[HSE06 on r2SCAN geometries] underdense amorphous InGaZnO4 of density 4.75 g/cm³, O atom (bonded to 2 Ga and 1 Zn; 1.61 Å from the defect) at an O vacancy holding two H (charge +2; as one H on metal and a hydroxyl; the missing O was bonded to 1 Ga and 2 Zn; nearest metals Ga at 1.8 Å, Zn at 2.5 Å, Zn at 2.8 Å, In at 3.1 Å and Ga at 3.7 Å) (remark: such values missed their lab check; a learned potential made the glass): ¹⁷O QCC (C_Q) = 4.05 MHz